{"formula": "Cd2HgZn3S6", "sg": "P3m1, no. 156", "case": "Cl_S defect (next to 1 Hg and 3 Zn), substituted fraction x = 1/18", "xc": "GGA-PBEsol", "remark": "doubtful", "net magnetic moment of the simulation cell (spin only) [μ_B]": 0.301, "maximum atom-resolved spin moment [μ_B]": 0.019}
{"formula": "Li2GeF6", "sg": "P42/mnm", "case": "Pt substituting for Li, 1 in 8", "xc": "SCAN+rVV10", "net magnetic moment of the simulation cell (spin only) [μ_B]": 1, "maximum atom-resolved spin moment [μ_B]": 0.847}
{"formula": "Bi3NbO7", "sg": "C222_1, no. 20", "case": "V_Nb^{0} defect, supercell size: 44 atoms", "xc": "GGA-PBEsol", "net magnetic moment of the simulation cell (spin only) [μ_B]": 0.998, "maximum atom-resolved spin moment [μ_B]": 0.117}
{"formula": "In6AlSb7", "sg": "Cm, no. 8", "case": "Pb_In defect (site 4 of 6), substituted fraction x = 1/18", "xc": "r²SCAN", "remark": "doubtful", "net magnetic moment of the simulation cell (spin only) [μ_B]": 0.370, "maximum atom-resolved spin moment [μ_B]": 0.038}